Simulation summary

| formula | system | functional | result |
|---|---|---|---|
| gaseous Mn(CO)2 | name: dicarbonylmanganese | ωB97X-D3(BJ) | distance from the manganese centre to a ligand carbon atom 1.871 Å; θ(C–Mn–C) 180 deg |
| transition state of the gas-phase protolysis MnCp2 + N2H4 → Mn(NH2NH)Cp + CpH | sextet path | ωB97X-D3(BJ) | length of the Mn-C bond being cleaved 2.55 Å; Mayer bond order for the Mn-C bond being cleaved 0.52; length of the H-N bond being cleaved 1.54 Å; Mayer bond order for the H-N bond being cleaved 0.25; forming Mn–N bond length 2.02 Å; Mayer bond order of the forming Mn-N bond 0.66 |